First-principles data

| Formula | Symmetry | Theory | Density [g/cm³] | Energy above competing phases [meV/atom] |
|---|---|---|---|---|
| ZrSnSe4 | P-3m1 | rev-vdW-DF2 | 5.64 | 34 |